Computed values

With hybrid DFT (HSE06), we obtain for Sc5Zn4Al [P4/mmm] a theoretical band gap of 0.00 eV. With r2SCAN+rVV10, we obtain for a (10-10) slab of trigonal Cs2SrMnBr6 [P-3m1, no. 164] (film thickness 13.3 Å) a theoretical band gap of 3.04 eV. With DFT (r2SCAN), we obtain for a (10-11) slab of rhombohedral Ni2AuIn4 [R-3m, no. 166] (film thickness 7.2 Å) a theoretical band gap of 0.00 eV. With HISS+SOC, we obtain for a (101)-oriented film of SrNi2Ga2 (roughly 12 angstroms thick, using the ordered phase's crystallographic axes, outermost gallium atoms replaced by indium) a theoretical band gap of 0.00 eV. With hybrid DFT (HSE06), we obtain for a (001) slab of monoclinic KNaZnO2 [C2/c, no. 15] (film thickness 8.9 Å) a theoretical band gap of 3.00 eV. Calculations on a (110)-oriented film of LaPt (~13 Å thick) with HISS yield a theoretical band gap of 0.00 eV. With hybrid DFT (HSE06), we obtain for a (101) slab of tetragonal Zr4CoGa [P4/mcc, no. 124] (film thickness 8.3 Å) a theoretical band gap of 0.00 eV. Calculations on hexagonal Mn2AsSb [P-6m2, no. 187] with HISS yield a theoretical band gap of 0.00 eV. Calculations on a (110)-oriented film of MgYAuAg (thickness ~7 Å, Cu replacing the outermost Ag atoms) with HSEsol yield a theoretical band gap of 0.00 eV. Calculations on the (001) surface of W4Mo3 [C2/m] (10.4 Å film) with hybrid DFT (HSE06) yield a theoretical band gap of 0.00 eV. Calculations on LiNaPb2Cl6 [R3] with DD-RSH-CAM yield a theoretical band gap of 5.74 eV. With DFT (r2SCAN), we obtain for a (100) slab of monoclinic NiAgZn4 [C2/m, no. 12] (film thickness 17.2 Å) a theoretical band gap of 0.00 eV.